Simulation summary

formula & symmetry & system & functional & remark & result \\
\hline
tetragonal CoMn$_{2}$ & No. 141 & - & MACE-MPA-0 (machine-learned potential) & not the ground state & single-crystal elastic constant C44 148.7 GPa; ν$_{VRH}$ 0.210; longitudinal wave speed c$_{L}$ in a polycrystal 5.555 km/s; S-wave velocity of the polycrystalline material 3.366 km/s; elastic Debye temperature θ$_{D}$ 500.7 K \\
rhombohedral Sn$_{3}$AgAu$_{3}$ & No. 148 & - & PET-OMat-S (machine-learned potential) & - & mean atomic volume 24.6 Å³/atom \\
CrIr3 & Pm-3m & Nb substituting for Ir, 8.33% Nb & DFT-r2SCAN & - & DOS near E$_{F}$ (about ±0.4 eV) 0.723 states/eV per atom; spin polarization near the Fermi level 30.38 %; net magnetic moment of the simulation cell (spin only) 6.803 μ_B; maximum local spin moment 2.546 μ_B \\
orthorhombic MgBaSi & No. 62 & neutral vacant magnesium site (VMg), 24-atom simulation cell & DFT-HSE06 & - & theoretical largest energy gap near the Fermi level 0.356 eV; theoretical energy of the lowest unoccupied state relative to the highest occupied state 0.000 eV \\